Computed values

When a (010) film of MnPdTe4 (about 8 Å thick ({11-20} on the underlying hexagonal axes), with Ni for the outermost Mn) is calculated with HSE06 (remark: doubtful), the work function is 4.86 eV.
We ran r2SCAN on the (001) surface of B19 MoRh (Pmma, orthorhombic) (19.1-Å-thick slab) and found that its work function is 4.80 eV.
We ran r2SCAN on the (100) surface of PtAu (Cmmm, orthorhombic) (6.9-Å-thick slab) and found that its work function is 4.82 eV.
We ran r2SCAN on the (11-20) surface of RuCo3Cu (R3m) (7.6 Å film) and found that its work function is 4.38 eV.
We ran MS1 on the (110) surface of TiNiAl2 (P4/mmm) (8.0 Å film) and found that its work function is 4.39 eV.
We ran r2SCAN on the (001) surface of Ti$_3$MoRh (Cmcm, orthorhombic) (4.4-Å-thick slab) and found that its work function is 4.29 eV.
We ran HSE12 on the (100) surface of CaAuIn (Pnma, orthorhombic) (7.3-Å-thick slab) and found that its work function is 2.79 eV.
When the (10$\bar{1}$0) surface of TiPd$_2$In (P6$_3$/mmc, hexagonal) (7.6-Å-thick slab) is calculated with optPBE-vdW, the work function is 4.65 eV.
We ran HISS on the (0001) surface of MgGa$_2$ (P6$_3$/mmc, hexagonal) (13.6-Å-thick slab) and found that its work function is 4.71 eV.
We ran HSE06 on a (0001) film of HfSi2 (about 11 Å thick) and found that its work function is 3.47 eV.
When the (101) surface of Zr$_2$Ni$_2$Ag (P4/mbm, tetragonal) (8.9-Å-thick slab) is calculated with PBEsol, the work function is 3.62 eV.
When the (11-20) surface of SrInAlGe2 (P3m1) (6.5 Å film) is calculated with PBEsol, the work function is 3.97 eV.
When a (10$\bar{1}$0) thin film of Mg$_2$Ir$_3$Sb (film thickness ~8 Å, plane indexed on the ordered lattice, In replacing the outermost Mg atoms) is calculated with BEEF-vdW, the work function is 4.68 eV.
We ran r²SCAN+SOC on the (110) surface of TaVW$_4$ (P4/mmm, tetragonal) (8.9-Å-thick slab) and found that its work function is 4.80 eV.
We ran MS1 on the (001) surface of YScPd (Pnma, orthorhombic) (16.6-Å-thick slab) and found that its work function is 2.75 eV.
When the (100) surface of YRh2Zn2 (P4/mbm) (10.8 Å film) is calculated with HSE06, the work function is 4.34 eV.